HSE06 predicts that BeNaAgSiSe4 in I-4 has a hole mass (harmonic mean over directions) of 1.200 m_e.
r²SCAN+D3(BJ) gives Cd$_{4}$HgSe$_{2}$Te$_{3}$ in R3m a hole mass (harmonic mean over directions) of 0.138 m_e.
r²SCAN+D4 predicts that Ga2Se5 in C2/m has a hole mass (harmonic mean over directions) of 0.735 m_e.
rVV10 predicts that AlSF in P3m1 has a hole mass (harmonic mean over directions) of 1.890 m_e.
PBEsol predicts that ZnGa$_{2}$S$_{2}$Te$_{2}$ in P1 has a hole mass (harmonic mean over directions) of 0.289 m_e, a shear modulus (Hill average) of 24.10 GPa, a Young's modulus (Hill average) of 60.36 GPa, a Poisson's ratio (Hill average) of 0.253, a longitudinal speed of sound in a polycrystal of 3.829 km/s and a transverse speed of sound in a polycrystal of 2.203 km/s.
WC predicts that HfZrSiGeO$_{8}$ in I$\bar{4}$m2 has a hole mass (harmonic mean over directions) of 2.732 m_e.
PBEsol+D3(BJ) predicts that SrBiO$_{3}$ in R3 (remark: doubtful) has a hole mass (harmonic mean over directions) of 5.127 m_e.
HSE06 gives CaV2O5 in Cmcm a hole mass (harmonic mean over directions) of 6.413 m_e and a largest spin moment on one atom of 0.774 μB.